First-principles data

| Formula | System | Method | Remark | Reaction energy relative to isolated adsorbed species, without coadsorbate interactions [eV] |
|---|---|---|---|---|
| elementary step CCO* + * → CO* + C* on Ru(10-11) | - | RPBE//rev-vdW-DF2 | not checked against measurements | -0.78 |
| reaction AlCpI2* → AlI2* + (Cp)* on Al-terminated θ-CuAl2(001) | - | RPBE//rev-vdW-DF2 | this method puts whole depositions too far uphill; an adsorbate has partly split | 0.05 |
| reaction Ni(iPr-amd)2* → Ni(CH3CH(CH3)NC(CH2)NCH(CH3)CH3)(iPr-amd)* + H* on Ni/Si-terminated NiSi(111) | iPr-amd: N,N'-diisopropylacetamidinate | RPBE//rev-vdW-DF2 | this method puts whole depositions too far uphill | -0.93 |
| fluorine-assisted abstraction Si2H6* + F* → SiH3SiH2* + HF* on Mo(110) precovered with 7.1 F per nm² | A = 1.12 nm² | r2SCAN+rVV10//rev-vdW-DF2 | not checked against measurements; the layer rearranges into a higher form than its reference, and a lower one may exist; an adsorbate has partly split; an adsorbed state may be short-lived; it may split as it lands | -0.03 |